Simulation summary

CeCd(PO4)2 [I-4m2] by r2SCAN -> atomic volume 12.2 Å^3/atom